Within ωB97M-V//r2SCAN+rVV10, the reaction N-H* + Ru(dmpd)2 → N-Ru(dmpd)* + Hdmpd (Ru(dmpd)2 = bis(2,4-dimethylpentadienyl)ruthenium) at a full inhibitor layer of acetic acid (bound by AcOH + NH2* → C2H3O2* + NH3; 4.3 per nm²), less one molecule per cell, on NH2/NH-terminated amorphous Si3N4 (4.3 NH2/nm², 4.3 NH/nm²) (supercell area of 1.16 nm²) (remark: not checked against measurements; a spectator ligand has slipped on or left its metal; its edge-sharing tetrahedra may be unusually reactive; one patch of a glass that a learned potential made; the slab has a lower form) is found to have a ΔE_TS (vs. separated reactants) of 2.30 eV, an activation barrier from the adsorbed state of 3.37 eV, an increase in TS energy caused by the inhibitor, relative to the uninhibited surface, each at its best site of 1.73 eV and a reaction energy to the adsorbed products, relative to the separated reactants of 1.18 eV.
An O atom (neighbours Zn at 2.00 Å (which has 4 O), Zn at 2.04 Å (4 O), In at 2.11 Å (5 O), In at 2.29 Å (5 O)) in a-In-Zn-O (cation ratio In:Zn = 1:1) (defect-free, melt-quenched sample 4, broadened by 1 eV, energy scale aligned to the experimental peak of ZnO) was studied in r2SCAN with half a core hole (remark: such values missed their lab check; a learned potential made the glass), where its O K-edge absorption threshold (taken at a cross-section of 0.25 Mb) equals 531.42 eV, its center of gravity of the O K-edge absorption from 528 to 548 eV equals 538.50 eV, its location of the 1st of 4 maxima in the O K-edge absorption cross-section equals 533.6 eV, its E_peak (O K-edge XAS, 2nd of 4 peaks) equals 535.1 eV, its E_peak (O K-edge absorption, peak 3 of 4) equals 539.9 eV and its O K-edge NEXAFS peak position (4th of 4) equals 546.0 eV.